Simulation summary

Q: What does r2SCAN give for the MnMgGe(001) surface (P4/nmm, #129)?
A: The work function is 3.5 eV.

Task: estimate the r²SCAN's bands fitted to HSE06's (with spin-orbit coupling) result for InAgTeSe (I212121, #24) (temperature: 600, bands: hse06, carriers: electrons, doping: 19).
Answer: band gap of the bands used, in HSE06 with spin-orbit coupling 0.81 eV